Calculated properties

[a mean-field microkinetic model on r2SCAN+rVV10//rev-vdW-DF2 (worse than guessing on published processes)] nickel thermal ALD on the Ni(111) surface by alternating NiCl₂ and HCHO pulses, doses: 10 Pa for 2 s then 100 Pa for 10 s, with 5 s purges (remark: this model missed its lab check; growth may be false or begin too cold, as the functionals may put it too far downhill; saturation is unsure, as dense layers rebuild the surface; no growth of Ni, with solid NiCl2 favoured): net Ni loading per cycle at T = 100 °C = 0.00 atoms/nm², net Ni loading per cycle at T = 200 °C = 0.0081 atoms/nm²